1. La3Ti4O12 (space group R-3c): r2SCAN meta-GGA cell volume per atom 12.4 A^3/atom
2. YB2C4 (space group P3_121): r2SCAN meta-GGA calculated band gap 0.00 eV
3. Mo2NiB2 (space group Immm): r2SCAN meta-GGA incompressibility 315 GPa
4. P63/mmc MoSe2(0001) on Pbca PdSe2(001): r²SCAN+rVV10 with HSE06 band edges VBO (MoSe2 − PdSe2) -0.457 eV
5. Fm-3m CaSe(100) on I4/mmm Ba2ZnN2(001): r²SCAN+rVV10 with HSE06 band edges VBO (CaSe − Ba2ZnN2) -0.174 eV, CBO (CaSe − Ba2ZnN2) 1.49 eV
6. Dy/InGaP2 (110) Schottky contact: r2SCAN meta-GGA specific interfacial energy -4.87 J/m²
7. P6_1 In2Se3 (10-10) on top of Pm-3m BaSnO3 (110): r²SCAN+rVV10 ideal work of separation (W_sep) 0.768 J/m², minimum interfacial distance 1.80 Å, interfacial dipole energy 0.603 eV
8. Fm-3m Rh (111) on top of Pm-3m PdCu3 (111): r²SCAN+rVV10 ideal work of separation (W_sep) 4.15 J/m², minimum interfacial distance 2.62 Å, contact potential difference 0.381 eV